Calculated properties

Ga on Si's site next to Pt on Si's site in diamond cubic Si [Fd-3m] (charge 0, spin 1/2, about Cs symmetry, nucleus: Si with 3 Si at 2.34 to 2.36 Å and 1 Pt at 2.35 Å, 2.35 Å from the atom with the most spin) was studied in r²SCAN on HSE06 geometries (remark: the isotropic part lacks core polarization), where its isotropic HFCC of ²⁹Si equals -80.4 MHz and its ²⁹Si dipolar hyperfine coupling T (A∥ = a_iso + 2T) equals -24.2 MHz.
The Pt_Si defect in 3C-silicon carbide [F-43m] (3C polytype, charge +1, spin 1/2, about C1 symmetry, nucleus: Si with 4 C at 1.88 Å, 3.15 Å from the atom with the most spin) was studied in PBEsol on HSE06 geometries (remark: the isotropic part lacks core polarization), where its isotropic HFCC of ²⁹Si equals -8.02 MHz and its ²⁹Si dipolar hyperfine coupling T (A∥ = a_iso + 2T) equals -1.02 MHz.